Simulation summary

* LaCu3S3 [R-3, no. 148]: DFT-HSE06 calculated maximum bandgap in the neighbourhood of the Fermi energy 2.204 eV, calculated energy gap between occupied and unoccupied states 2.204 eV
* Y4S3O4 [Amm2, no. 38]: BEEF-vdW calculated maximum bandgap in the neighbourhood of the Fermi energy 2.201 eV, calculated energy gap between occupied and unoccupied states 2.201 eV
* In2Si2O7 [Fd-3m, no. 227], germanium on the silicon site (Ge_{Si}), 1 out of 8: B3PW91 calculated maximum bandgap in the neighbourhood of the Fermi energy 3.871 eV, calculated energy gap between occupied and unoccupied states 3.871 eV
* 2H-YCuO2 [P63/mmc, no. 194]: DSH calculated maximum bandgap in the neighbourhood of the Fermi energy 4.937 eV, calculated energy gap between occupied and unoccupied states 4.937 eV; vs expt.: YCuO2 (phase not stated): optical gap = 3.5 eV
* Ga3Al2P2Sb3 [Cm, no. 8]: B1WC calculated maximum bandgap in the neighbourhood of the Fermi energy 1.317 eV, calculated energy gap between occupied and unoccupied states 1.317 eV
* V2Si2O7 [C2/m], Ga substituting for Si, 1 in 6: DFT-r2SCAN calculated maximum bandgap in the neighbourhood of the Fermi energy 0.642 eV, calculated energy gap between occupied and unoccupied states 0.000 eV
* rhombohedral LiNbO3 [R3c, no. 161], bismuth on the niobium site (Bi_{Nb}), 1 out of 8: DFT-HSE06 calculated maximum bandgap in the neighbourhood of the Fermi energy 3.437 eV, calculated energy gap between occupied and unoccupied states 3.437 eV; vs expt.: undoped LiNbO3 (R3c): band gap = 4.0 eV (approximate)
* MgCd7Se6Te2 [C2, no. 5]: DFT-r2SCAN calculated maximum bandgap in the neighbourhood of the Fermi energy 1.143 eV, calculated energy gap between occupied and unoccupied states 1.143 eV
* CuInHf2O6 [R3, no. 146]: rVV10 calculated maximum bandgap in the neighbourhood of the Fermi energy 0.780 eV, calculated energy gap between occupied and unoccupied states 0.780 eV
* Zr3Se4Te2, 2D slab: HISS (remark: doubtful) calculated maximum bandgap in the neighbourhood of the Fermi energy 0.873 eV, calculated energy gap between occupied and unoccupied states 0.873 eV
* K3TaSe2Po2 [Fmm2, no. 42], tellurium on the polonium site (Te_{Po}), 1 out of 8: DSH calculated maximum bandgap in the neighbourhood of the Fermi energy 2.767 eV, calculated energy gap between occupied and unoccupied states 2.767 eV
* Na2TiGeO5 [P4/nmm, no. 129], gallium on the germanium site (Ga_{Ge}), 1 out of 4: r2SCAN+D3(BJ)-ATM calculated maximum bandgap in the neighbourhood of the Fermi energy 3.857 eV, calculated energy gap between occupied and unoccupied states 0.000 eV
* Gd2V2O7 [P-1, no. 2]: DFT-r2SCAN (remark: not the ground state) calculated maximum bandgap in the neighbourhood of the Fermi energy 2.518 eV, calculated energy gap between occupied and unoccupied states 0.387 eV
* BaSrHgSn [F-43m, no. 216], silicon on the tin site (Si_{Sn}), 1 out of 8: DFT-r2SCAN calculated maximum bandgap in the neighbourhood of the Fermi energy 0.290 eV, calculated energy gap between occupied and unoccupied states 0.290 eV
* MgHg2ZnS4 [P3m1, no. 156], cadmium on the mercury site (Cd_{Hg}) (site 2 of 2), Cd doping level: 12.5%: DFT-HSE06 calculated maximum bandgap in the neighbourhood of the Fermi energy 1.495 eV, calculated energy gap between occupied and unoccupied states 1.495 eV
* Cd3Zn3S4Se2 [P-4m2], neutral Zn vacancy (next to 2 S and 2 Se), 24-atom cell: SOGGA11 (remark: doubtful: the moment doesn't fit the electron count, so bands are partly filled on this k-mesh) calculated maximum bandgap in the neighbourhood of the Fermi energy 2.190 eV, calculated energy gap between occupied and unoccupied states 0.000 eV
* orthorhombic CaGe2O5, phosphorus on the oxygen site (P_{O}) (site 4 of 4), 1 out of 20: BEEF-vdW calculated maximum bandgap in the neighbourhood of the Fermi energy 0.701 eV, calculated energy gap between occupied and unoccupied states 0.701 eV
* Mg3S2Se [Immm, no. 71]: RS-DDH calculated maximum bandgap in the neighbourhood of the Fermi energy 3.575 eV, calculated energy gap between occupied and unoccupied states 3.575 eV
* Cs2RuCl6 [Fm-3m, no. 225]: M06-SX (remark: doubtful) calculated maximum bandgap in the neighbourhood of the Fermi energy 2.103 eV
* HgAlSCl [P3m1]: DFT (LDA) calculated maximum bandgap in the neighbourhood of the Fermi energy 1.435 eV, calculated energy gap between occupied and unoccupied states 1.435 eV
* LiZn2GaO4 [I-42m], Al substituting for Zn, 1 in 8: r2SCAN+D4 calculated maximum bandgap in the neighbourhood of the Fermi energy 2.367 eV, calculated energy gap between occupied and unoccupied states 0.000 eV
* Sc2Sb2S3Se3 [R3m, no. 160], chlorine on the sulfur site (Cl_{S}) (site 1 of 3), 1 out of 12: HSE06+D3(BJ) calculated maximum bandgap in the neighbourhood of the Fermi energy 1.315 eV, calculated energy gap between occupied and unoccupied states 0.000 eV
* Ag2SnSe3 [Fdd2, no. 43]: DFT-HSE06 calculated maximum bandgap in the neighbourhood of the Fermi energy 0.382 eV, calculated energy gap between occupied and unoccupied states 0.290 eV; vs expt.: Ag2SnSe3 (phase not stated): band gap = 0.81 eV (293 K, photoelectric measurements)
* Sc7NiBr12 [R-3, no. 148], neutral vacant scandium site (Va_{Sc}) (next to 5 Br and 1 Ni), 40-atom simulation cell: DFT-HSE06 (remark: doubtful) calculated maximum bandgap in the neighbourhood of the Fermi energy 0.422 eV, calculated energy gap between occupied and unoccupied states 0.422 eV